First-principles data

Formula & Case & Theory & Remark & Result \\
\hline
bare GaAs(110) & surface As atom (bonded to 3 Ga, and to Al of the adsorbate; 0.2 Å below the adsorbate-free surface's top heavy atom) beside intact adsorbed AlMe2(OiPr), coverage 0.74 per nm² & r2SCAN+rVV10 & - & shortest As-Ga bond distance 2.42 angstrom; largest bonded As–Ga distance 2.47 angstrom; substrate–adsorbate bond distance d(As–Al) 2.60 angstrom \\
cyclo[CCHCHCHCHCH](a) → CHCHCHCHCHC(a) step on a RuAl(110) slab with mixed Al–Ru termination & - & r2SCAN+rVV10//rev-vdW-DF2 & the same calculation in rev-vdW-DF2 missed its lab check; the slab's lower magnetic state isn't used & intrinsic activation energy of the surface step, from the adsorbed reactant 0.48 eV \\